Within transition-state theory on r2SCAN+rVV10 (no better than guessing on published processes), the initial uptake of RuO4 with no inhibitor on Mo(110), with half a layer of O in threefold hollows (2×1) versus amorphous SiO2 with 4.1 OH per nm² (precursor at 10 Pa) (remark: this method missed its lab check on sticking probabilities; first steps on ideal surfaces, not a film's selectivity; one patch of a glass that a learned potential made; the limits are for a further step that takes 1 s or no time; the slab has a lower form; this approach missed its lab check on selectivity; uptake on O-covered Mo may be too high) is found to have a lower limit of log10 of the uptake rate on O-covered Mo over that on SiO2 (150 °C) of 11.3, a lower limit of log10 of the uptake rate on O-covered Mo over that on SiO2 (250 °C) of 10.0, a lower limit of log10 of the uptake rate on O-covered Mo over that on SiO2 (350 °C) of 9.1, a upper limit of log10 of the uptake rate on O-covered Mo over that on SiO2 (150 °C) of 23.4, a upper limit of log10 of the uptake rate on O-covered Mo over that on SiO2 (250 °C) of 22.0 and a upper limit of log10 of the uptake rate on O-covered Mo over that on SiO2 (350 °C) of 21.1.